Simulation summary

InSb₃F₁₈ in P3̄c1 by r2SCAN+rVV10 -> hydrostatic pressure coefficient of the energy gap 11.0 meV/GPa, calculated volumetric deformation potential of the energy gap -0.26 eV, bulk modulus 23.8 GPa
MnCr₂TaO₈ in Cmmm by r2SCAN+U -> hydrostatic pressure coefficient of the energy gap -2.2 meV/GPa, calculated volumetric deformation potential of the energy gap 0.49 eV, calculated logarithmic volume derivative of the minimum direct bandgap 0.36 eV, fractional change in magnetic moment per fractional change in volume 0.63, bulk modulus 225 GPa
SrTb2Fe2O7 in P42/mnm by r2SCAN+U (remark: 4f levels left out; 4f moments left out) -> hydrostatic pressure coefficient of the energy gap -1.1 meV/GPa, calculated volumetric deformation potential of the energy gap 0.19 eV, calculated logarithmic volume derivative of the minimum direct bandgap 0.07 eV, fractional change in magnetic moment per fractional change in volume 0.10, bulk modulus 166 GPa
C₁₃H₁₀ClNO₃S in P1̄ by r2SCAN+rVV10 -> hydrostatic pressure coefficient of the energy gap -83.6 meV/GPa, calculated volumetric deformation potential of the energy gap 1.14 eV, calculated logarithmic volume derivative of the minimum direct bandgap 0.80 eV, bulk modulus 13.6 GPa
RbAu₃Se₂ in P3̄m1 by r2SCAN+rVV10 -> hydrostatic pressure coefficient of the energy gap -154 meV/GPa, calculated volumetric deformation potential of the energy gap 3.14 eV, calculated logarithmic volume derivative of the minimum direct bandgap 1.18 eV, bulk modulus 20.4 GPa
VO(PO4) in P4/n by r2SCAN+rVV10 -> hydrostatic pressure coefficient of the energy gap 85.1 meV/GPa, calculated volumetric deformation potential of the energy gap -3.14 eV, calculated logarithmic volume derivative of the minimum direct bandgap -2.16 eV, bulk modulus 36.9 GPa
Zn2Cr5(PO4)6 in P-1 by r2SCAN+U -> hydrostatic pressure coefficient of the energy gap -19.8 meV/GPa, calculated volumetric deformation potential of the energy gap 2.84 eV, calculated logarithmic volume derivative of the minimum direct bandgap 2.84 eV, fractional change in magnetic moment per fractional change in volume 0.12, bulk modulus 144 GPa
KCaF3 in Pnma by r²SCAN -> hydrostatic pressure coefficient of the energy gap 116 meV/GPa, calculated volumetric deformation potential of the energy gap -6.13 eV, calculated logarithmic volume derivative of the minimum direct bandgap -6.13 eV, bulk modulus 52.9 GPa